cadmium(II) selenide [No. 160] | PBEsol | theoretical direct band gap: 0.518 eV; vs expt.: CdSe (hexagonal, P63mc): band gap 1.74 eV
Ge3OSe5 [No. 1] | SCAN (remark: doubtful: it includes the strain energy of another functional's geometry) | energy relative to the composition-weighted average of GeO2 and GeSe2 in their P3121 forms: 53.98 meV per atom
CdO6Zn5 [No. 156] | HSE06 | theoretical direct band gap: 1.717 eV
NNaSeSr2 [No. 123] | r2SCAN | conduction-band effective mass: 0.20 m_0
Cs2RbKH4 [Cmmm] | AM05 (remark: doubtful) | m_h* (harmonic average over directions): 0.727 m_0
BaCaPH [P63mc] | PBEsol | m_h* (harmonic average over directions): 1.530 m_0 | modulus of rigidity (Hill average): 17.56 GPa | VRH Young's modulus: 45.40 GPa | stiffness matrix element C11: 67.87 GPa | stiffness matrix element C12: 31.61 GPa
Ba2O6RuZn [No. 225], uniaxial strain ε = -1% along [111] | HSE06 (remark: not the ground state; doubtful: the cells may be in different spin or electronic states, so their differences needn't come from the stated change) | highest spin moment of any atom: 1.168 μB | E_strain: -26.83 meV per atom | longitudinal stress in uniaxial tension (+) or compression (−): -2.115 GPa
ClFeNaO6 [No. 149] | PBEsol (remark: without LO-TO splitting) | maximum zone-center phonon frequency (no LO-TO splitting): 784 cm^-1
BiLaNa2S4 [No. 10] | PBEsol (remark: doubtful) | conduction-band effective mass: 0.39 m_0
Al3Ga2N3P2 [No. 160] | PBEsol | lowest zone-center optical phonon frequency (negative if imaginary): 63.24 cm^-1
MgMo2O4 [No. 227], P = 12 GPa | PBEsol | cell volume per atom: 10 Å3/atom
In3Ru [No. 136], (110) biaxial strain, ε_∥ = +2%, ε_⊥ = 0 | PBEsol | E_strain: 11.56 meV per atom | mean in-plane normal stress in the tension-positive convention: 3.993 GPa